## Hf₂InP [R3m]
r2SCAN results
E_form: -0.82 eV atom⁻¹

## TlAgZrTeSeS [P2₁/m]
r2SCAN+rVV10 results
E_form: -0.95 eV atom⁻¹

## MoMnNi2 [I4/mmm]
r2SCAN results
E_form: -0.02 eV atom⁻¹

## ZrRhCu₂ [I4/mmm]
r2SCAN results
E_form: -0.45 eV atom⁻¹

## Rb₂KScBr₆ [C2/m]
r2SCAN+rVV10 results
E_form: -2.00 eV atom⁻¹

## Rb4Ac3BiS8 [R-3m]
r2SCAN+rVV10 results
E_form: -1.86 eV atom⁻¹

## YMg₃Cu₈ [R3m]
r2SCAN results
E_form: -0.16 eV atom⁻¹

## LaNiPdSnAs [P4/nmm]
r2SCAN results
E_form: -0.88 eV atom⁻¹

## Ag₃AlTe₃ [P2₁/c]
r2SCAN+rVV10 results
E_form: -0.17 eV atom⁻¹

## Hf₃Mn₃Ge₂Si [P-62m]
r2SCAN results
E_form: -0.68 eV atom⁻¹

## AgCuAsO4 [I-4]
r2SCAN results
E_form: -0.92 eV atom⁻¹

## TaW₄Mo₅ [P4/mmm]
r2SCAN results
E_form: -0.06 eV atom⁻¹

## K3La3TiS8 [R-3m]
r2SCAN+rVV10 results
E_form: -2.01 eV atom⁻¹

## CuGeP₂ [I-42d]
r2SCAN results
E_form: -0.08 eV atom⁻¹

## Ce₄HfO₁₀ [R-3m]
r2SCAN results
E_form: -3.70 eV atom⁻¹

## KOsF₈ [P4/nmm]
r2SCAN results
E_form: -2.08 eV atom⁻¹